Hf2Se3 (P21/m) by r2SCAN+D3(BJ) => formation energy -1.45 eV per atom
Al4Zn4Mg5 (I4/m, no. 87) by SOGGA (remark: doubtful: it includes the strain energy of another functional's geometry) => formation energy -0.01 eV per atom
WTaS3Te (Cm, no. 8) by mBEEF (remark: doubtful: it includes the strain energy of another functional's geometry) => formation energy -0.69 eV per atom
Pb5SnS3Se3 (P3m1) by LDA (remark: doubtful: it includes the strain energy of another functional's geometry) => formation energy -0.51 eV per atom
MnZr3Sc3Sb2 (P-62m, no. 189) by MACE-MPA-0 (machine-learned potential) => formation energy -0.55 eV per atom
Zr3As2 (Pnma, no. 62) by WC (remark: doubtful: it includes the strain energy of another functional's geometry) => formation energy -1.12 eV per atom
Ni3Fe2Hf (Imm2, no. 44) by rVV10 (remark: doubtful: it includes the strain energy of another functional's geometry) => formation energy -0.22 eV per atom
Au2PtIrBa6 (R3, no. 146) by r2SCAN => formation energy -0.55 eV per atom
Sr2OPo (P4/nmm, no. 129) by HSE06 => formation energy -2.24 eV per atom
FePdP (P4/nmm) by r2SCAN => formation energy -0.37 eV per atom
Cd2RaP2 (I4/mmm, no. 139) by PBEsol => formation energy -0.51 eV per atom
SnGe2SeTe2 (Cm, no. 8) by PBEsol => formation energy -0.20 eV per atom
Al2Ta3C (P4132, no. 213) by WC (remark: doubtful: it includes the strain energy of another functional's geometry) => formation energy -0.48 eV per atom
Rh2Fe2SrBaP4 (C222, no. 21) by HSE06 => formation energy -0.74 eV per atom
Nb4MoTa3Hf4 (I4mm, no. 107) by r2SCAN => formation energy 0.05 eV per atom
La2ScAg (P4mm) by MS-B86bl (remark: doubtful: it includes the strain energy of another functional's geometry) => formation energy -0.12 eV per atom
Ni3Zr2HfMg3 (Amm2, no. 38) by AM05 (remark: doubtful: it includes the strain energy of another functional's geometry) => formation energy -0.15 eV per atom
Zn6Zr3HfSc2 (I4mm, no. 107) by PBEsol => formation energy -0.31 eV per atom
CuAuPd4 (P4/mmm, no. 123) by HSE06 (remark: doubtful: it includes the strain energy of another functional's geometry) => formation energy -0.11 eV per atom
YLuSb2O8 (C2) by SevenNet-0 (machine-learned potential) => formation energy -2.42 eV per atom
CaAuInGa (Cmc21) by LDA (remark: doubtful: it includes the strain energy of another functional's geometry) => formation energy -0.60 eV per atom
Sn3Si4C3 (Cm, no. 8) by PBEsol => formation energy 0.34 eV per atom
Zr5Al (P-62m) by PET-OMAD-S (machine-learned potential) => formation energy -0.15 eV per atom
Lu3In5 (Cmmm) by optB88-vdW (remark: doubtful: it includes the strain energy of another functional's geometry) => formation energy -0.34 eV per atom